PBE0@PBE run on MoTe₂, atomically thin sheet, uniaxially strained by +4.8% along a shortest lattice vector, transverse dimensions unchanged finished: ionization energy = 5.45 eV